Calculated properties

In experiments on In3 Se4 (phase not stated), the optical gap is 0.55 eV (approximate, self-doped n-type). HSE03 gives In3 Se4 (110) (C2/m) (11.4 Å film) a calculated band gap E_g of 0.00 eV.
r²SCAN+rVV10 gives Rh3 Ru1 (100) (I4/mmm) (5.7 Å film) a vacuum work function of 4.95 eV.
DFT-r2SCAN predicts that the (110) surface of Fe5Co3PdNi (P4mm) (3.8 Å film) has an E_surf of 2.17 J/m².
DFT (LDA) predicts that the (110) surface plane of CrAs2 (chromium diarsenide) (C2/m) (8.8 Å film) (remark: doubtful) has a vacuum work function of 4.88 eV.
DFT-PBEsol predicts that rocksalt thorium monocarbide (001) (7.9 Å film) has a mean density of states in a window of roughly ±0.2 eV centred on E_F of 0.467 states/eV per atom.
DFT-HSE06 gives In1 Sb1 Te4 (010) (C2/m) (8.6 Å film) (remark: doubtful: it includes the strain energy of another functional's geometry) an E_surf of 0.18 J/m².
DFT (LDA) gives S4 Sn1 W1 (Cm) a mean density of states in a window of roughly ±0.2 eV centred on E_F of 0.360 states/eV per atom.
DFT-r2SCAN gives Ru substituting for Ge in hexagonal-diamond Ge (P63/mmc) (1 in 48) a length of lattice vector a of 3.990 Å, a unit cell dimension c of 6.595 Å, a mean dopant-site bond length (CN = 4) of 2.373 Å and a change in cell volume per atom of -0.239 %.
PET-MAD-S 1.6 (machine-learned potential) gives Na substituting for Sr (Na_Sr) (next to 4 P and 3 Pt) in P1 Pt3 Sr4 (Pmm2) (1 in 16) a substitution energy E_sub of 1.17 eV.
DFT-PBEsol gives Br6 Cs2 Ge1 (110) (Fm-3m) (11.3 Å film) an electron affinity χ of 5.36 eV.
DFT-PBEsol predicts that a neutral Ti monovacancy (V_Ti) (site 2 of 2) in C4 Cr1 Ti3 (R-3m) (32-atom cell) has a mean density of states in a window of roughly ±0.4 eV centred on E_F of 0.451 states/eV per atom, a spin polarization near the Fermi level of 11.57 %, a cell spin magnetic moment of 2.249 μ_B and a largest atomic spin magnetic moment of 0.524 μ_B.
PBEsol+D3 gives I substituting for Se (I_Se) (next to 4 Zn) in Hg1 Se1 Te2 Zn2 (P3m1) (1 in 6) a calculated E_gap (HOMO-LUMO) of 0.000 eV.
OFR2 gives Ba1 O2 Y2 (I4/mmm) a mean density of states in a window of roughly ±0.2 eV centred on E_F of 0.583 states/eV per atom.
DFT-r2SCAN predicts that Hf1 In5 Zn2 Zr3 (Pm) has a bulk modulus B of 99 GPa.
optB86b-vdW predicts that MnRhCoGe (F-43m) has a mean density of states in a window of roughly ±0.4 eV centred on E_F of 0.399 states/eV per atom, a spin polarization near the Fermi level of 43.33 % and a largest atomic spin magnetic moment of 3.323 μ_B.
DFT-r2SCAN gives the (001) surface plane of PdPS (palladium phosphide sulfide) (P213) (14.5 Å film) a mean density of states in a window of roughly ±0.2 eV centred on E_F of 0.330 states/eV per atom.
DFT-PBEsol predicts that Bi1 C1 Y3 (100) (P4/mbm) (10.3 Å film) has a vacuum work function of 2.82 eV.
DFT-PBEsol predicts that Cd2 Cu1 Mg1 (Fmmm) has a volume per atom of 17.5 A^3/atom.
GAM gives Si substituting for Sb (Si_Sb) in Mn2 Sb2 Sr1 (P-3m1) (1 in 12) (remark: doubtful) a cell spin magnetic moment of 0.111 μ_B and a largest atomic spin magnetic moment of 4.183 μ_B.
DFT-r2SCAN gives a neutral Sb-on-In antisite (Sb_In) (site 3 of 3) in Al1 Ga1 In2 Sb4 (P-4m2) (32-atom cell) a cell spin magnetic moment of 0.000 μ_B and a largest atomic spin magnetic moment of 0.000 μ_B.
DFT-PBEsol predicts that Co4CdSi3 (R3) has a mean density of states in a window of roughly ±0.4 eV centred on E_F of 0.802 states/eV per atom, a spin polarization near the Fermi level of -25.25 % and a largest atomic spin magnetic moment of 0.422 μ_B.
DFT (LDA) gives Cu1 Sn4 (100) (P4/nbm) (12.6 Å film) (remark: doubtful: this method may have relaxed the cell to another structure than the given one) a vacuum work function of 4.41 eV.
DFT-PBEsol predicts that Cl2 I4 Rb2 Zr1 (001) (C2/m) (6.4 Å film) has an electron affinity χ of 3.90 eV.
DFT-HSE06 gives Pb substituting for Si (Pb_Si) in Hf2Si (dihafnium silicide) (I4/mcm) (1 in 8) a substitution energy E_sub of 2.59 eV.
DFT-PBEsol gives Ag1 Al3 (001) (P4/nmm) (15.8 Å film) a mean density of states in a window of roughly ±0.2 eV centred on E_F of 0.357 states/eV per atom.
PET-OMAD-S (machine-learned potential) predicts that Na2 Nb2 S1 Se3 (P3m1) has a lowest zone-centre optic mode frequency (negative when imaginary) of 41.66 cm^-1.
DFT (LDA) gives Sn substituting for In (Sn_In) (site 1 of 2) in Al1 In2 P3 (C2221) (1 in 8) a calculated largest energy gap near the Fermi level of 0.830 eV and a calculated E_gap (HOMO-LUMO) of 0.000 eV.
DFT-r2SCAN gives a neutral Nb monovacancy (V_Nb) in Nb1 O5 Ta1 (C2) (28-atom cell) a mean radial displacement of the defect's first coordination shell (positive outward) of -0.265 Å and a maximum atomic displacement in the host lattice of 1.696 Å.
TM predicts that Na substituting for Ag (Na_Ag) in phi-AgIn2 (I4/mcm) (12.5% Na) has a mean density of states in a window of roughly ±0.4 eV centred on E_F of 0.390 states/eV per atom.
DFT-r2SCAN predicts that Pt1 Si2 Zr2 (100) (P4/mbm) (9.5 Å film) has a mean density of states in a window of roughly ±0.2 eV centred on E_F of 0.474 states/eV per atom.
DFT-PBEsol predicts that Na substituting for Ta (Na_Ta) in C15 TaCr2 (1 in 8) has a substitution energy E_sub of 4.11 eV.
DFT-r2SCAN predicts that Ba1 In3 Pt1 (I4mm) has a mean density of states in a window of roughly ±0.2 eV centred on E_F of 0.469 states/eV per atom.